{"compound": "Mg6GeO8", "space_group": "Fm-3m", "system": "-4.5% biaxial strain in the (001) plane, other dimensions held", "method": "r²SCAN", "energy relative to the unstrained cell [meV/atom]": 55.35, "mean in-plane stress, positive in tension [GPa]": -22.28}
{"compound": "HfRuIrAl", "space_group": "F-43m, No. 216", "system": "+1% uniaxial strain along [111]", "method": "PBEsol", "energy relative to the unstrained cell [meV/atom]": 1.310, "uniaxial stress, positive in tension [GPa]": 2.928}
{"compound": "BeZn3Te4", "space_group": "P-43m, No. 215", "system": "-1.5% biaxial strain in the (001) plane", "method": "r²SCAN", "energy relative to the unstrained cell [meV/atom]": 3.022, "mean in-plane stress, positive in tension [GPa]": -1.220}
{"compound": "ScGaN2", "space_group": "P3m1", "system": "-4.5% uniaxial strain along [1-100], other dimensions held", "method": "r²SCAN", "energy relative to the unstrained cell [meV/atom]": 22.95, "uniaxial stress, positive in tension [GPa]": -12.59}
{"compound": "Sn4Ge7Si", "space_group": "P3m1", "system": "-2% biaxial strain in the (0001) plane", "method": "r²SCAN", "remark": "doubtful", "energy relative to the unstrained cell [meV/atom]": 8.732}
{"compound": "ScInN2", "space_group": "P-4m2, No. 115", "system": "+1.5% uniaxial strain along [001]", "method": "PBEsol", "energy relative to the unstrained cell [meV/atom]": 0.699, "uniaxial stress, positive in tension [GPa]": 1.106}
{"compound": "In3Ga2P4Sb", "space_group": "R3m, No. 160", "system": "+1.6% biaxial strain in the (0001) plane", "method": "r2SCAN+D4", "energy relative to the unstrained cell [meV/atom]": 5.393, "mean in-plane stress, positive in tension [GPa]": 2.111}
{"compound": "D019 WCo3", "space_group": "P63/mmc, No. 194", "system": "-2% uniaxial strain along [0001]", "method": "BEEF-vdW", "remark": "doubtful", "energy relative to the unstrained cell [meV/atom]": 7.068, "uniaxial stress, positive in tension [GPa]": -9.501}